compound & space group & method & result \\
\hline
triclinic C₃₂H₂₄N₂O₁₄Rh₂ & P1̄ & DFT-HSE06 & computed smallest valence-to-conduction band separation at the same k-point 2.09 eV \\
orthorhombic C1 N1 O1 Rb1 & Ima2 & DFT-HSE06 & computed smallest valence-to-conduction band separation at the same k-point 6.24 eV; computed Eg (with SOC) 6.16 eV \\